Calculated properties

HfTaN2 in No. 187, (11-20)-oriented surface, thickness t = 9.0 Å | LDA (remark: doubtful: it includes the strain energy of another functional's geometry) | surface energy σ 3.1 J/m^2
MnCoB2 in No. 31, (100)-oriented surface, thickness t = 7.6 Å | GGA-PBE | surface energy σ 2.9 J/m^2
Cu, (111)-oriented surface, thickness t = 12.3 Å | GGA-PBE | surface energy σ 1.3 J/m^2; vs expt.: Cu (Fm-3m): mean surface energy = 1.65 J/m²
Hg6SeTe5 in Cm, (010) surface, 13.7 Å film | LDA (remark: doubtful: it includes the strain energy of another functional's geometry) | surface energy σ 0.3 J/m^2
C14 ZrAl2, (10-10)-oriented surface, thickness t = 13.7 Å | GGA-PBE | surface energy σ 1.7 J/m^2
rock-salt HfN in Fm-3m, (001) surface, 8.9 Å film | LDA | surface energy σ 2.0 J/m^2
B1 ScN, (001)-oriented surface, thickness t = 11.2 Å | LDA (remark: doubtful: it includes the strain energy of another functional's geometry) | surface energy σ 1.5 J/m^2
RuAs in Pnma, (001) surface, 6.3 Å film | SevenNet-l3i5 (machine-learned potential) | surface energy σ 1.1 J/m^2